DFT results

According to PBEsol, a neutral hafnium vacancy (site 1 of 3) in Ga6Hf5 (Cmmm) (44-atom host supercell, Hf-rich regime) has a formation energy of 3.3 eV. At the r²SCAN level, Ag substituting for Cu in CaCu3Ir4O12 (Im-3) (1 in 6) shows a near-Fermi-level density of states (DOS, window half-width ≈ 0.4 eV) of 0.632 states/eV per atom. According to LDA, Ti3Ta2NbRu6 (I4mm) has a near-Fermi-level density of states (DOS, window half-width ≈ 0.4 eV) of 1.150 states/eV per atom. At the PET-OMAD-S (machine-learned potential) level, Cd substituting for Cu in PtCuZn3 (C2/c) (1 in 6) shows a substitution energy of 0.5 eV. According to r²SCAN, a Bi2Ca3Sb(10-10) slab (P63/mcm) (t_film = 7.2 Å) has an average distance from each atom to its closest neighbor of 3.137 angstrom, a separation of the film's two opposite outermost atomic planes of 5.180 angstrom and a minimum distance between any two atoms of 3.107 angstrom. At the r²SCAN level, the (110) surface of V5RhPt4 (P4/mmm) (7.6 Å film) shows a surface formation energy of 2.9 J/m^2. According to optB86b-vdW, a Pd2Pt4V(100) slab (C2/m) (t_film = 8.6 Å) has a near-Fermi-level density of states (DOS, window half-width ≈ 0.2 eV) of 1.209 states/eV per atom. According to HSE06, a Ti2FeO5(001) slab (Cmcm) (t_film = 10.0 Å) has a computed electronic band gap of 2.1 eV.